First-principles data

anatase HfO2, (100) surface plane by DFT-r2SCAN => E_surf 1.19 J/m²
Re2 Ti1 W1 (Fm-3m), (111) surface plane by DFT-PBEsol => E_surf 3.69 J/m²